Simulation summary

crystal & symmetry & case & theory & separation of the gallium–nitrogen neighbours most extended by the load when sheared to 17.5% strain [Å] & separation of the gallium–nitrogen neighbours most extended by the load when sheared to 21% strain [Å] & separation of the gallium–nitrogen neighbours most extended by the load when sheared to 24.5% strain [Å] & separation of the gallium–nitrogen neighbours most extended by the load when sheared to 28% strain [Å] & separation of the gallium–nitrogen neighbours most extended by the load when sheared to 31.5% strain [Å] & separation of the gallium–nitrogen neighbours most extended by the load when sheared to 35% strain [Å] \\
\hline
GaN & F-43m & in shear on (111) along [11-2], other stresses relaxed & DFT-r2SCAN & 1.965 & 1.971 & 1.977 & 1.985 & 1.993 & 2.002 \\